Computed values

With PBEsol, we obtain for Gd3ScO (space group Pm-3m) (at 4.5 GPa) (remark: not the ground state) a lowest optical phonon at the zone centre (negative if imaginary) of 100.8 cm⁻¹.

With DSH, we obtain for Li3Ti3Ir3SnSi2 (space group Imm2) (+0.75% biaxial strain in the (100) plane) a theoretical band gap of 1.76 eV.

Calculations on Ag2 Hg1 Se2 Sn1 Te2 (space group Fmm2) with vdW-DF3-opt1 yield a density of states within about 0.2 eV of the Fermi level of 0.127 states/eV per atom.

Calculations on Hg2 Pb1 S2 Te2 Zn1 (space group Pmm2) with optB88-vdW yield a formation energy of -0.27 eV per atom.

Calculations on the sodium indium iodide NaIn2I3 (space group Immm) (-4.5% (010) biaxial strain, out-of-plane dimension fixed) with LDA yield a theoretical smallest direct gap of 1.236 eV.

With HSE06, we obtain for alpha-tin(II) sulfide (space group Pnma) a theoretical band gap of 1.38 eV. Measurements on it find a band gap of 1.1 eV.

With HISS, we obtain for Zr2GaC (space group R-3m) a theoretical band gap of 0.00 eV.

Calculations on Cs2NaInCl6 (space group Fm-3m) (on the lattice of Cs2AgInCl6) with PBEsol yield a lowest optical phonon at the zone centre (negative if imaginary) of 26.77 cm⁻¹.

With HSEsol, we obtain for the indium aluminum antimonide InAlSb2 (space group R3m) a theoretical smallest direct gap of 0.954 eV.

With PET-OMat-S (machine-learned potential), we obtain for La2MgScNi4Ga4 (space group C2/m) a bulk modulus of 82 GPa.

Calculations on the Ti-Cr-Ni-Al compound TiCrNiAl (space group F-43m) (uniaxial strain ε = -2.4% along [001]) with LAK yield a net magnetic moment of 1.26 μB per atom.

With r²SCAN, we obtain for CsLiAgCl2I (space group P21) a volume of 32.8 Å³ per atom.

Calculations on gallium vanadate (space group I-4) with BLYP (remark: doubtful) yield a hole mass (harmonic mean over directions) of 5.284 m_e.

With BEEF-vdW, we obtain for the rubidium potassium calcium hydride RbKCaH4 (space group I4mm) (remark: doubtful) a hole mass (harmonic mean over directions) of 2.271 m_e.

With HSEsol, we obtain for the Zr-Au-Al compound ZrAuAl (space group Amm2) a theoretical band gap of 0.00 eV.

Calculations on the cadmium hafnium nitride CdHfN2 (space group R-3m) with HSE12 yield a theoretical smallest direct gap of 3.753 eV.

With HSE06+D3(BJ), we obtain for the indium aluminum selenide InAl2Se3 (space group C2/m) a volume of 25.3 Å³ per atom.

With LDA, we obtain for the W-Ru-Ni compound WRuNi2 (space group I-4m2) a volume of 12.1 Å³ per atom.

With r²SCAN, we obtain for the Nb-Mo-Ir compound Nb4Mo3Ir (space group Pmmm) a density of states within about 0.2 eV of the Fermi level of 0.575 states/eV per atom.

Calculations on In4GaP5 (space group R3m) with PET-MAD-S 1.6 (machine-learned potential) yield a lowest optical phonon at the zone centre (negative if imaginary) of 40.05 cm⁻¹, a mean lattice thermal conductivity at 300 K of 35.01 W/(m K), a lattice thermal conductivity across the c axis at 300 K of 37.92 W/(m K) and a mean lattice thermal conductivity at 300 K with a single isotope of each element of 35.34 W/(m K).

Calculations on the aluminum gallium nitride AlGa5N6 (space group R3) with r²SCAN yield a bulk modulus of 199 GPa.

With r²SCAN, we obtain for InGa2 (space group R-3m) a lattice constant a of 4.193 Å, a lattice constant c of 13.54 Å and a density of 6.144 g/cm³.

With r²SCAN, we obtain for hafnium orthosilicate (space group Pnc2) (lattice parameters set to SiGeO4 values) a mean distance to the nearest neighbour of 1.695 Å and a mean distance from the Hf site to its 6 nearest neighbours of 1.985 Å.

With rVV10, we obtain for NaLiH6PtO6 (space group P3) a bulk modulus of 43 GPa.

Calculations on CsCl-type TiRu (uniaxial strain ε = -4.5% along [111]) with r2SCAN+SOC yield a density of states within about 0.2 eV of the Fermi level of 0.228 states/eV per atom, a mean Fermi velocity of 7.511 10⁵ m/s, an energy relative to the unstrained cell of 24.95 meV/atom and a uniaxial stress, positive in tension of -12.82 GPa.

Calculations on magnesium hexafluorostannate (space group Fm-3m) (at 4 GPa) with PBEsol yield a static dielectric constant of 4.9.

Calculations on HfCuGa (space group P-6m2) with r²SCAN yield a resistivity times mean free path, ρλ (along c) of 55.62 10⁻¹⁶ Ω m².

Calculations on YRuZn2 (space group I4/mmm) with PBEsol yield a density of states within about 0.2 eV of the Fermi level of 0.356 states/eV per atom, a mean Fermi velocity of 6.238 10⁵ m/s, a shear modulus (Hill average) of 34.51 GPa, a Young's modulus (Hill average) of 94.51 GPa, an elastic constant C11 of 155.4 GPa and an elastic constant C12 of 116.8 GPa.

Calculations on Ga1 In1 S1 Se1 (space group R3m) with PBEsol yield a formation energy of -0.41 eV per atom.

Calculations on Ga2Al4Sb3As3 (space group Pmm2) with r²SCAN yield a formation energy of -0.37 eV per atom.

Calculations on the Sr-Ag-Zn compound SrAg2Zn (space group R-3m) with r²SCAN yield a formation energy of -0.22 eV per atom.

Calculations on the rubidium vanadium manganese fluoride Rb2VMnF6 (space group Fm-3m) with PBEsol+DMFT yield a largest lasting moment of a d shell in the paramagnet of 4.922 μB and a largest instantaneous moment of a d shell of 4.930 μB.